With ωB97M-V//PBE0-D3(BJ), we obtain for the gas-phase reaction W(OEt)6 + H2O → W(OH)(OEt)5 + EtOH (remark: not checked against measurements) a reaction enthalpy at 298 K of 17.5 kJ/mol, a Gibbs energy of reaction at 298 K and 1 bar of 7 kJ/mol, a Gibbs energy of reaction at 500 K and 1 bar of -2 kJ/mol and a Gibbs energy of reaction at 700 K and 1 bar of -10 kJ/mol.